First-principles data

DFT-r2SCAN gives a Zn atom (bonded to 4 O; 3.68 Å from the defect) at an O vacancy holding one H (charge -1; as H on metal; the missing O was bonded to 2 In and 2 Zn; nearest metals Zn at 1.8 Å, Zn at 2.0 Å, In at 2.3 Å, In at 2.7 Å and Zn at 3.4 Å) in amorphous In-Zn oxide (In:Zn = 1:5) (remark: not checked against measurements; a learned potential made the glass; it may ionize in a larger cell; metals trap two of the electrons, and in HSE06 such forms are almost never as stable as charge +1; without the cell's charged background, about 0.2 eV higher per unit of positive charge; with the core hole its sign may differ) an initial-state ΔBE(Zn 1s) vs. the Zn mean in the defect-free film of 0.34 eV and a defect-induced initial-state shift in the Zn 1s binding energy of the same atom of 0.16 eV.